Formula & Space group & Theory & Formation energy per atom [eV atom⁻¹] & experiment \\
\hline
Sc2TaC2 & P-3m1 & DFT (r2SCAN) & -0.8 & - \\
Mg3Se2S & P-3m1 & DFT (r2SCAN) & -1.5 & - \\
trigonal Rh$_2$Au & #164 & DFT (r2SCAN) & 0.1 & - \\
Hf4CoPt & I422 & DFT (r2SCAN) & -0.5 & - \\
tetragonal TaNb$_2$Au & #131 & DFT (r2SCAN) & -0.1 & - \\
LaRhGa4 & Cmcm & DFT (r2SCAN) & -0.7 & - \\
chalcopyrite ZnSiAs2 & I-42d & r²SCAN+rVV10 & -0.3 & formation enthalpy = -0.241 eV/atom \\
cubic Li$_2$PdGe & #216 & DFT (r2SCAN) & -0.5 & - \\
hexagonal LaHg$_2$ & #191 & rev-vdW-DF2 & -0.5 & - \\
rhombohedral Li$_7$TaO$_6$ & #146 & hybrid DFT (HSE06) & -2.3 & - \\
TiTaN & P3m1 & DFT (r2SCAN) & -1.3 & - \\
cubic CaSb & #225 & DFT (r2SCAN) & -0.8 & - \\
monoclinic Y$_3$Au$_7$Ga$_4$ & #12 & DFT (r2SCAN) & -0.7 & - \\
cubic Ba$_3$InO & #221 & DFT (r2SCAN) & -1.4 & - \\
spinel CuCrTiS$_4$ & #74 & DFT (r2SCAN) & -1.2 & - \\
triclinic Sn$_2$Ge$_2$O$_7$ & #2 & r²SCAN+rVV10 & -1.7 & - \\